Ba2AlVO6 (Fm-3m, #225) | DFT (PBEsol) | G_Hill: 110.1 GPa | Young's modulus (Voigt–Reuss–Hill average): 273.6 GPa | elastic stiffness constant C11: 274.9 GPa | elastic stiffness constant C12: 127.8 GPa | elastic stiffness constant C44: 144.3 GPa
Mn5Hg2S6Se (Imm2, #44) | PET-OMat-S (machine-learned potential) (remark: not the ground state) | G_Hill: 16.17 GPa | Young's modulus (Voigt–Reuss–Hill average): 44.07 GPa | Voigt-Reuss-Hill Poisson ratio ν_VRH: 0.363 | polycrystalline longitudinal sound velocity: 4.019 km s⁻¹ | polycrystalline transverse sound velocity: 1.864 km s⁻¹ | Debye temperature Θ_D from the average sound velocity: 216.3 K
ordered In0.2Al0.8Sb0.4P0.6 (Cm, #8) | hybrid DFT (HSE06) | G_Hill: 39.68 GPa | Young's modulus (Voigt–Reuss–Hill average): 100.2 GPa | highest Gamma-point phonon wavenumber of the calculated cell: 432.9 cm⁻¹ | enthalpy of mixing ΔH_mix from the Cm end members InAl4Sb5 and InAl4P5: 49.94 meV per atom | Voigt-Reuss-Hill Poisson ratio ν_VRH: 0.262 | Vickers hardness (empirical model): 5.991 GPa
ordered SbSeBr0.5Cl0.5 (Cm, #8) | PET-OMat-S+D3(BJ) (machine-learned potential) | G_Hill: 11.65 GPa | Young's modulus (Voigt–Reuss–Hill average): 29.73 GPa | highest Gamma-point phonon wavenumber of the calculated cell: 227.2 cm⁻¹ | enthalpy of mixing ΔH_mix from the P63mc end members SbSeCl and SbSeBr: 1.022 meV per atom | Voigt-Reuss-Hill Poisson ratio ν_VRH: 0.276
ScSbSe (I4/mmm) | SOGGA11 | G_Hill: 32.50 GPa | Young's modulus (Voigt–Reuss–Hill average): 85.20 GPa | elastic stiffness constant C11: 132.0 GPa | elastic stiffness constant C12: 87.76 GPa | elastic stiffness constant C13: 25.64 GPa | elastic stiffness constant C33: 140.8 GPa
Au2NaAg5 (Cmmm) | PET-MAD-S 1.6 (machine-learned potential) | G_Hill: 28.50 GPa | Young's modulus (Voigt–Reuss–Hill average): 76.96 GPa | highest Gamma-point phonon wavenumber of the calculated cell: 229.0 cm⁻¹ | Voigt-Reuss-Hill Poisson ratio ν_VRH: 0.350 | polycrystalline longitudinal sound velocity: 3.326 km s⁻¹ | polycrystalline transverse sound velocity: 1.597 km s⁻¹
SnZrF6 (Fm-3m, #225) | DFT (PBEsol) | G_Hill: 15.64 GPa | Young's modulus (Voigt–Reuss–Hill average): 42.89 GPa | elastic stiffness constant C11: 129.4 GPa | elastic stiffness constant C12: 18.32 GPa | elastic stiffness constant C44: 4.15 GPa
YInSe2 (R3m, #160) | SevenNet-l3i5 (machine-learned potential) | G_Hill: 10.93 GPa | Young's modulus (Voigt–Reuss–Hill average): 29.27 GPa | elastic stiffness constant C11: 52.17 GPa | elastic stiffness constant C12: 21.51 GPa | elastic stiffness constant C13: 21.10 GPa | elastic stiffness constant C33: 42.34 GPa
Eu4PtPd (C2/m) | PET-OMat-S (machine-learned potential) | G_Hill: 8.51 GPa | Young's modulus (Voigt–Reuss–Hill average): 22.12 GPa | Voigt-Reuss-Hill Poisson ratio ν_VRH: 0.300 | polycrystalline longitudinal sound velocity: 2.037 km s⁻¹ | polycrystalline transverse sound velocity: 1.089 km s⁻¹ | Debye temperature Θ_D from the average sound velocity: 110.6 K
lutetium tantalate (Cmcm, #63) | SevenNet-0 (machine-learned potential) | G_Hill: 32.83 GPa | Young's modulus (Voigt–Reuss–Hill average): 84.96 GPa | Voigt-Reuss-Hill Poisson ratio ν_VRH: 0.294 | polycrystalline longitudinal sound velocity: 3.934 km s⁻¹ | polycrystalline transverse sound velocity: 2.126 km s⁻¹ | Debye temperature Θ_D from the average sound velocity: 280.4 K
AlPbO3 (P-31m, #162) | DFT (PBEsol) | G_Hill: 32.90 GPa | Young's modulus (Voigt–Reuss–Hill average): 86.70 GPa | elastic stiffness constant C11: 191.1 GPa | elastic stiffness constant C12: 60.03 GPa | elastic stiffness constant C13: 33.23 GPa
Hf4CO3 (Pm-3m) | SevenNet-l3i5 (machine-learned potential) | G_Hill: 65.30 GPa | Young's modulus (Voigt–Reuss–Hill average): 183.4 GPa | elastic stiffness constant C11: 511.4 GPa | elastic stiffness constant C12: 221.9 GPa | elastic stiffness constant C44: 35.80 GPa | Voigt-Reuss-Hill Poisson ratio ν_VRH: 0.404
CaLa2Ir (R3m, #160) | PET-OMat-S (machine-learned potential) | G_Hill: 10.33 GPa | Young's modulus (Voigt–Reuss–Hill average): 27.04 GPa | elastic stiffness constant C11: 48.68 GPa | elastic stiffness constant C12: 22.99 GPa | elastic stiffness constant C13: 15.03 GPa | elastic stiffness constant C33: 25.18 GPa
ordered ZnIn1.5Ga0.5O4 (R-3m, #166) | PET-OMAD-S (machine-learned potential) | G_Hill: 62.98 GPa | Young's modulus (Voigt–Reuss–Hill average): 166.2 GPa | elastic stiffness constant C11: 244.7 GPa | elastic stiffness constant C12: 115.5 GPa | elastic stiffness constant C13: 99.46 GPa | elastic stiffness constant C33: 259.4 GPa
WIr4Al3 (P4/mmm, #123) | PET-OMat-S (machine-learned potential) | G_Hill: 138.5 GPa | Young's modulus (Voigt–Reuss–Hill average): 351.1 GPa | elastic stiffness constant C11: 478.5 GPa | elastic stiffness constant C12: 112.0 GPa | elastic stiffness constant C13: 187.8 GPa | elastic stiffness constant C33: 342.3 GPa
YAgSSe (R-3m, #166) | PET-MAD-S 1.6 (machine-learned potential) | G_Hill: 14.26 GPa | Young's modulus (Voigt–Reuss–Hill average): 39.97 GPa | total energy with respect to the P21 structure: 35.87 meV per atom | Voigt-Reuss-Hill Poisson ratio ν_VRH: 0.401 | polycrystalline longitudinal sound velocity: 3.983 km s⁻¹ | polycrystalline transverse sound velocity: 1.618 km s⁻¹
MgGeN2 (I-42d) | SevenNet-0 (machine-learned potential) | G_Hill: 72.28 GPa | Young's modulus (Voigt–Reuss–Hill average): 186.5 GPa | elastic stiffness constant C11: 217.2 GPa | elastic stiffness constant C12: 105.5 GPa | elastic stiffness constant C13: 126.0 GPa | elastic stiffness constant C33: 182.3 GPa
SrCuIn2Ge (I4mm, #107) | PET-MAD-S 1.6 (machine-learned potential) | G_Hill: 33.96 GPa | Young's modulus (Voigt–Reuss–Hill average): 85.71 GPa | elastic stiffness constant C11: 101.6 GPa | elastic stiffness constant C12: 30.19 GPa | elastic stiffness constant C13: 43.03 GPa | elastic stiffness constant C33: 106.2 GPa
Ra2ZnSeO6 (Fm-3m, #225) | PET-MAD-S 1.6 (machine-learned potential) (remark: doubtful: the cell is unstable against strain in DFT) | G_Hill: 71.75 GPa | Young's modulus (Voigt–Reuss–Hill average): 183.2 GPa | elastic stiffness constant C11: 188.7 GPa | elastic stiffness constant C12: 111.1 GPa | elastic stiffness constant C44: 108.2 GPa | Voigt-Reuss-Hill Poisson ratio ν_VRH: 0.277
scheelite-type RbTcO4 (I41/a) | DFT (PBEsol) | G_Hill: 9.47 GPa | Young's modulus (Voigt–Reuss–Hill average): 24.55 GPa | elastic stiffness constant C11: 31.36 GPa | elastic stiffness constant C12: 16.42 GPa | elastic stiffness constant C13: 14.41 GPa
RbVOCl4 (C2, #5) | DFT (PBEsol) | G_Hill: 4.69 GPa | Young's modulus (Voigt–Reuss–Hill average): 11.92 GPa | highest Gamma-point phonon wavenumber of the calculated cell: 1033 cm⁻¹ | Voigt-Reuss-Hill Poisson ratio ν_VRH: 0.272 | polycrystalline longitudinal sound velocity: 2.319 km s⁻¹ | polycrystalline transverse sound velocity: 1.298 km s⁻¹
CdInAlSe3Te (P1, #1) | PET-OMat-S (machine-learned potential) | G_Hill: 16.61 GPa | Young's modulus (Voigt–Reuss–Hill average): 41.44 GPa | Voigt-Reuss-Hill Poisson ratio ν_VRH: 0.247 | polycrystalline longitudinal sound velocity: 3.188 km s⁻¹ | polycrystalline transverse sound velocity: 1.847 km s⁻¹ | Debye temperature Θ_D from the average sound velocity: 196.1 K
Cd2ZnSeTe2 (P3m1) | Stillinger-Weber (force field) | G_Hill: 24.06 GPa | Young's modulus (Voigt–Reuss–Hill average): 62.28 GPa | elastic stiffness constant C11: 83.47 GPa | elastic stiffness constant C12: 33.92 GPa | elastic stiffness constant C13: 32.18 GPa | elastic stiffness constant C33: 90.48 GPa
BaPbCdO2Cl2 (Cm, #8) | SevenNet-l3i5 (machine-learned potential) | G_Hill: 12.94 GPa | Young's modulus (Voigt–Reuss–Hill average): 33.98 GPa | Voigt-Reuss-Hill Poisson ratio ν_VRH: 0.313 | polycrystalline longitudinal sound velocity: 2.949 km s⁻¹ | polycrystalline transverse sound velocity: 1.539 km s⁻¹ | Debye temperature Θ_D from the average sound velocity: 177.0 K
Ti2NbIn (P4/mmm, #123) | PET-OMat-S (machine-learned potential) | G_Hill: 39.19 GPa | Young's modulus (Voigt–Reuss–Hill average): 104.4 GPa | elastic stiffness constant C11: 137.6 GPa | elastic stiffness constant C12: 99.67 GPa | elastic stiffness constant C13: 89.60 GPa | elastic stiffness constant C33: 109.8 GPa
Sr2TlInBr2Cl4 (P1, #1) | MACE-MPA-0 (machine-learned potential) | G_Hill: 6.15 GPa | Young's modulus (Voigt–Reuss–Hill average): 16.29 GPa | highest Gamma-point phonon wavenumber of the calculated cell: 203.7 cm⁻¹ | enthalpy of mixing ΔH_mix from the R3 end members Sr2TlInBr6 and Sr2TlInCl6: 0.612 meV per atom | Voigt-Reuss-Hill Poisson ratio ν_VRH: 0.324 | polycrystalline longitudinal sound velocity: 2.565 km s⁻¹
Ti3Ru2Cu (P4/mmm) | PET-MAD-S 1.6 (machine-learned potential) | G_Hill: 68.16 GPa | Young's modulus (Voigt–Reuss–Hill average): 175.7 GPa | elastic stiffness constant C11: 249.5 GPa | elastic stiffness constant C12: 84.89 GPa | elastic stiffness constant C13: 96.96 GPa | elastic stiffness constant C33: 196.9 GPa
ordered Sr0.5Ca0.5MoO4 (I-4, #82) | DFT (LDA) | G_Hill: 36.59 GPa | Young's modulus (Voigt–Reuss–Hill average): 96.43 GPa | highest Gamma-point phonon wavenumber of the calculated cell: 896.9 cm⁻¹ | enthalpy of mixing ΔH_mix from the I41/a end members CaMoO4 and SrMoO4: 8.051 meV per atom | Voigt-Reuss-Hill Poisson ratio ν_VRH: 0.318 | polycrystalline longitudinal sound velocity: 5.350 km s⁻¹
Ru5Pt3 (P-6m2, #187) | PET-OMAD-S (machine-learned potential) | G_Hill: 93.70 GPa | Young's modulus (Voigt–Reuss–Hill average): 254.4 GPa | elastic stiffness constant C11: 509.6 GPa | elastic stiffness constant C12: 205.2 GPa | elastic stiffness constant C13: 192.6 GPa | elastic stiffness constant C33: 482.1 GPa
LiCdBi (F-43m, #216) | DFT (PBEsol) | G_Hill: 17.35 GPa | Young's modulus (Voigt–Reuss–Hill average): 45.06 GPa | elastic stiffness constant C11: 53.79 GPa | elastic stiffness constant C12: 29.06 GPa | elastic stiffness constant C44: 21.77 GPa | Voigt-Reuss-Hill Poisson ratio ν_VRH: 0.299
Mo2Si2C (P6_3/mmc, #194) | PET-OMAD-S (machine-learned potential) | G_Hill: 43.67 GPa | Young's modulus (Voigt–Reuss–Hill average): 121.2 GPa | elastic stiffness constant C11: 190.3 GPa | elastic stiffness constant C12: 130.8 GPa | elastic stiffness constant C13: 175.7 GPa | elastic stiffness constant C33: 434.3 GPa
Sc2TiGeC (P4/mmm, #123) | MACE-MPA-0 (machine-learned potential) | G_Hill: 79.46 GPa | Young's modulus (Voigt–Reuss–Hill average): 189.5 GPa | elastic stiffness constant C11: 195.0 GPa | elastic stiffness constant C12: 35.83 GPa | elastic stiffness constant C13: 54.79 GPa | elastic stiffness constant C33: 256.4 GPa